Simulation summary

PBEsol run on monoclinic HfO2 (P21/c), Ca migration by the interstitial mechanism, path: the lowest for long-range travel within one plane, charge +2 (remark: not checked against measurements) finished: diffusion barrier = 2.27 eV
r2SCAN with a full core hole run on a-In–Ga–Zn–O with cation ratio In:Ga:Zn = 1:3:6, O atom (of a hydroxyl; neighbours Zn at 2.08 Å (which has 5 O), Zn at 2.15 Å (5 O), In at 2.32 Å (6 O); H at 0.966 Å; 0.97 Å from the defect) at interstitial H (charge +1; as a hydroxyl; nearest metals Zn at 2.5 Å, Zn at 2.5 Å, Zn at 2.5 Å, In at 2.6 Å and Zn at 3.1 Å) (remark: such values missed their lab check; a learned potential made the glass) finished: E_onset(with defect) − E_onset(without defect) for the same atom's O K-edge absorption = 1.69 eV, shift in the center of gravity of the O K-edge absorption relative to the same atom without the defect = 0.87 eV
rev-vdW-DF2//r2SCAN+rVV10 run on clean amorphous Al2O3, reaction Ru(EtCp)2 → Ru(EtCp)* + EtCp* (Ru(EtCp)2 = bis(ethylcyclopentadienyl)ruthenium), lateral cell area: 1.11 nm² (remark: r2SCAN+rVV10 missed its lab check on barriers; includes a rearrangement of the surface; one patch of a glass that a learned potential made; the saddle covers only part of the step) finished: reaction barrier from the adsorbed state = 2.25 eV
B2GP-PLYP-D3(BJ)//ωB97X-D3(BJ) run on the gas-phase dissociative ionization e⁻ + AlMe(NiPr2) → Al(NiPr2) + CH3⁺ + 2 e⁻ (remark: not checked against measurements) finished: thermodynamic threshold (T = 0 K) = 11.38 eV
r2SCAN+rVV10 run on one Sb atom on free-standing graphene with a six-atom hole (one ring) whose 6 rim atoms are replaced by O, where it lands finished: atoms-in-molecules (AIM) charge on Sb = 0.04 e, Hirshfeld spin moment of Sb = 2.84 Bohr magnetons, total magnetic moment = 3 Bohr magnetons, shortest Sb–O interatomic distance = 3.78 angstrom
r2SCAN-D4//ωB97X-D3(BJ) run on gas-phase dissociative ionization e⁻ + Hmmp → CH3OCH2C(CH3)2⁺ + OH + 2 e⁻, parent molecule: 1-methoxy-2-methyl-2-propanol finished: thermodynamic threshold (T = 0 K) = 10.44 eV
HSE06//r2SCAN+rVV10 run on reconstructed hydroxylated hexagonal La2O3(0001) (OH-terminated) with 0.8 OH/nm² replaced by Br, lateral cell area of 1.20 nm² finished: modification-induced vacuum level shift, measured against the potential deep inside the slab = 0.39 eV
LDA run on Mn at the Σ7 (21-30)[0001] symmetric tilt grain boundary in hcp Ru, on Ru sites, solute coverage 3.28 atoms/nm² finished: Mn impurity moment = 3.30 Bohr magnetons
RPBE on r2SCAN geometries run on Cu (#225), V on Cu's site at the extrinsic stacking fault on (111) (remark: not checked against measurements) finished: E_seg at the site nearest the fault plane, negative for binding = 0.002 eV, segregation energy at the lowest-energy site near the fault (negative = bound) = -0.003 eV
r2SCAN run on a-In–Ga–Zn–O with cation ratio In:Ga:Zn = 10:1:1, In atom (bonded to 5 O at 2.05 to 2.37 Å), pristine, quenched model 3 (remark: such values missed their lab check, which had only other elements; a learned potential made the glass) finished: ¹¹⁵In NQCC (C_Q) = -132 MHz, electric field gradient asymmetry parameter = 0.75
scalar-relativistic PBE0 run on K–Hf pair (neutral atoms, isolated), unrestricted formalism, lowest electronic state obtained (remark: unlike r2SCAN's) finished: net number of unpaired electrons at 0.4 Å = 1, net number of unpaired electrons at 0.8 Å = 3
rev-vdW-DF2 run on acac* + H2O* → Hacac* + OH* on Mo(110), Hacac: acetylacetone (enol), acac: acetylacetonate finished: O–H distance in the transition state, breaking bond = 1.35 angstrom, transition-state O–H distance for the bond being formed = 1.13 angstrom, transition-state imaginary-mode wavenumber with immobile slab atoms, sign dropped = 679 1/cm, total net Bader charge of the adsorbed species in the TS geometry = -1.87 e, ZPE correction to the forward barrier = -0.08 eV
RPBE run on the Si adatom on Si-terminated MnP-type IrSi(011), ideal cut, lowest-energy termination (remark: not checked against measurements; the perfect crystal would probably distort at 0 K; the crystal distorts easily, so it may depend on the cell; may not be converged with the cell's size) finished: effective formation energy E_f,eff at T = 300 °C, referenced to the stoichiometric bulk = 0.81 eV
HSE06 on r2SCAN geometries run on a-In–Ga–Zn–O with cation ratio In:Ga:Zn = 3:2:1, O atom (bonded to 2 In, 1 Ga and 1 Zn at 1.97 to 2.20 Å), pristine, quenched model 2 (remark: such values missed their lab check; a learned potential made the glass; the sign means little, as η is near 1) finished: C_Q (e²qQ/h) of ¹⁷O = 1.82 MHz
r2SCAN + Landauer transport run on H at the Σ5 (210)[001] symmetric tilt grain boundary of Rh (fcc), interstitial occupancy, solute areal density of 3.1×10¹⁴ cm⁻² (remark: this method missed its lab check on pure metals' clean boundaries; may not be converged) finished: segregation-induced change in GB specific resistance = 0.002 fΩ m², resistance-area product = 0.311 fΩ m², mean electron reflection probability = 42.3 %, ballistic Landauer conductance per unit area = 1.360 ×10¹⁵ S/m²
RPBE//PBE0-D3(BJ) run on gas-phase reaction CH3C(CH3)NCCH → CH3CNCCH + CH3 (remark: not checked against measurements) finished: reaction enthalpy ΔrH at T = 298 K = 340.3 kJ mol⁻¹
HSE06 ΔSCF on r2SCAN+rVV10 geometries run on silanol-terminated SiO2 (α-cristobalite, (101) face) with 4.9 single ≡Si–OH sites per nm², surface O atom (bonded to Si, and to Hf of the adsorbate; 0.3 Å below the adsorbate-free surface's top heavy atom) beside the adsorbed product of the step O-HfCl3* + H2 → O-HfHCl2* + HCl (earlier: HfCl4 binds at O-H and loses Cl as HCl), surface coverage 0.61 nm⁻² (remark: its lab check passed, but had no case like this; the product may have lower forms) finished: BE(O 1s) relative to E_vac of the surface prior to adsorption (single-line experimental calibration) = 537.22 eV, O 1s chemical shift referenced to the substrate's own O 1s line = -0.73 eV
ωB97M(2) with measured sublimation enthalpies and rev-vdW-DF2's formation energy of the solid run on reaction Ir(EtCp)(cod)(g) + AlI3(g) + 9/2 H2(g) → IrAl(s) + 15/2 C2H4(g) + 3/2 I2(g), cod: 1,5-cyclooctadiene (remark: the same calculation in ωB97M-V missed its lab check) finished: ΔH_298K for the reaction = 4.75 eV
HSE06 run on oxygen interstitial (O_i) in amorphous In-Zn oxide with In:Zn = 1:2, at a site where it rests at charge 0 as a peroxide ion, with O bonded to Zn at 1.99 Å, In at 2.13 Å, Zn at 2.45 Å, and O bonded to Zn at 2.08 Å, In at 2.30 Å, In at 2.31 Å, Fermi level at the conduction band minimum, against ½O2 (remark: a learned potential made the glass; not checked against measurements, and a related check on crystals missed; one site in one model) finished: defect formation energy, q = 0 = 0.83 eV
HSE06 (partly with r2SCAN force constants) + T-matrix and Boltzmann transport run on zinc-blende SiC, Ca at the Si position, charge state -1, 1 unpaired electron, free-carrier scattering neglected, defect concentration 1 × 10²⁰ cm⁻³, T = 300 K, RTA (remark: the same calculation in r2SCAN missed its lab check on dopants that give free carriers; the defect's scattering is probably a little low; leaves out scattering by the defect's spin or reorientation; may not be converged in the phonon mesh; from a small supercell, whose images affect the defect strongly) finished: vibrational frequency below which modes carry 50% of the phonon heat flux = 2.1 THz, phonon mean free path at 50% cumulative thermal conductivity = 2100 nm
HSE06 on r2SCAN geometries run on a-In–Ga–Zn–O with cation ratio In:Ga:Zn = 1:2:1, O atom (neighbours Ga at 1.83 Å (which has 4 O), Zn at 1.95 Å (4 O), Zn at 1.97 Å (4 O); 2.98 Å from the defect) at an O vacancy holding one H (charge -1; as H on metal; the missing O was bonded to 1 In, 1 Ga and 1 Zn; nearest metals Ga at 1.7 Å, In at 2.1 Å, Zn at 2.5 Å, Ga at 2.9 Å and Ga at 3.1 Å) (remark: such values missed their lab check; a learned potential made the glass; it may ionize in a larger cell; metals trap two of the electrons, and in HSE06 such forms are almost never as stable as charge +1) finished: C_Q (e²qQ/h) of ¹⁷O = 5.58 MHz, electric field gradient asymmetry parameter = 0.42
RPBE on r2SCAN+rVV10 geometries run on short-circuited W(110)/Hf0.5Zr0.5O2(001)/W(110) capacitor with a polar Pca2_1 film, single-domain ordered alloy film of 8 cation planes at a biaxial strain of -2%, atomically sharp contacts to bcc tungsten strained to match it, polarization with respect to the cubic fluorite phase (remark: the same calculation in r2SCAN+rVV10 missed its lab check; includes any change in the interface's bonding) finished: Φn(P away from electrode) − Φn(P toward electrode) = -0.21 eV
r2SCAN run on InGaZnO4 in the amorphous phase, O atom (bonded to 2 In and 1 Ga; 3.27 Å from the defect) at an O vacancy holding one H (charge +1; as H on metal; the missing O was bonded to 2 In and 1 Zn; nearest metals In at 2.0 Å, In at 2.2 Å, Zn at 2.6 Å, Ga at 3.4 Å and Ga at 3.6 Å) (remark: not checked against measurements; a learned potential made the glass; includes a lasting rearrangement of the glass; without the cell's charged background, about 0.2 eV higher per unit of positive charge; with the core hole its sign may differ) finished: ΔEB(O 1s, initial state) with respect to the pristine-film O average = 0.09 eV, initial-state contribution to the O 1s binding energy shift, referenced to the same atom with no defect present = 0.02 eV
binary-encounter-Bethe (BEB) theory on Hartree-Fock orbitals with an ωB97M-V threshold run on gaseous Mo(NH2)4, name: tetraamidomolybdenum (remark: not checked against measurements; Hartree-Fock's electronic state may differ from DFT's) finished: maximum total electron-impact ionization cross section = 16.6 Å², incident electron energy at maximum ionization cross section = 75 eV
a collision-limit estimate on ωB97M-V//PBE0-D3(BJ) run on gas-phase reaction AuCl(CO) → AuCl + CO (remark: not checked against measurements) finished: log10(k∞,max/s⁻¹) at 200 °C = -4.2, log10(k∞,max/s⁻¹) at 300 °C = -0.3, log10(k∞,max/s⁻¹) at 400 °C = 2.4
r2SCAN+rVV10 run on W(110) (clean surface), reaction HfCp(NMe2)3 → Hf(C5H5)(NMe2)2* + NMe2* (HfCp(NMe2)3 = (cyclopentadienyl)tris(dimethylamido)hafnium) at a full inhibitor layer of (dimethylamino)trimethylsilane (bound by SiMe3(NMe2) → SiC5H14N* + ½ H2; 2.0 per nm²), lateral cell area: 1.48 nm² (remark: not checked against measurements; from a constrained structure, not a true saddle; the inhibitors move aside, over an unknown barrier) finished: transition-state level, with the zero of energy at the separated reactants = 2.25 eV, reaction barrier from the adsorbed state = 2.93 eV, ΔETS, inhibited minus uninhibited surface, each at its best site = 5.22 eV
PBE0-D3(BJ)//ωB97X-D3(BJ) run on dissociation of SiF3(OAc) into SiF2(OAc) and F in the gas phase (remark: not checked against measurements) finished: bond dissociation energy at 0 K = 6.71 eV
r2SCAN run on alpha-Ti, Si-vacancy complex (v(Ti)–Si(Ti)), minimum-energy geometry along the jump path (remark: a rival form or path lies close; the same calculation in PBEsol missed its lab check) finished: trace of the relaxation volume tensor = -13.2 Å^3
a collision-limit estimate on ωB97M-V//PBE0-D3(BJ) run on gas-phase reaction TaF2(OH)3 → TaF(OH)3 + F (remark: not checked against measurements) finished: log10(k∞,max/s⁻¹) at 200 °C = -46.4, log10(k∞,max/s⁻¹) at 300 °C = -35.0, log10(k∞,max/s⁻¹) at 400 °C = -27.0
r2SCAN+rVV10 run on otherwise H-covered Ge(001)-2×1, with its top layer of Si, band of the bend of SiH bonded to Cl and two Ge (mixed with the wag of SiH2 bonded to two Ge; the lower in wavenumber of 2 such; one mode per cell) at the reacting site before the step Cl* + H* → HCl(g) (with both atoms from the first of two neighbouring top atoms that aren't dimerised (SiH-Cl and SiH-H); each site atom also has an outer H), 2.6 nm² cell finished: relative contribution of the named vibration to the band = 66 %
optB88-vdW//rev-vdW-DF2 run on adsorbed SiO on Si-terminated NbSi2(10-12) (remark: the same calculation in rev-vdW-DF2 missed its lab check on binding energies) finished: adsorption free energy in the harmonic approximation at 200 °C and 10 Pa = -1.42 eV, adsorption free energy in the harmonic approximation at 300 °C and 10 Pa = -1.17 eV, adsorption free energy in the harmonic approximation at 400 °C and 10 Pa = -0.92 eV
r2SCAN on r2SCAN+rVV10 geometries run on C-type (bixbyite) In2O3(111) without adsorbates, surface O atom (bonded to 4 In; 1.8 Å below the surface's top heavy atom; one of 12 alike) finished: Bader atomic charge q(O) in the electronic ground state = -1.28 e, Bader atomic charge q(O) in the core-hole final state, hole charge counted = -0.82 e, difference between the highest and lowest initial-state O 1s shifts of like atoms = 0.76 eV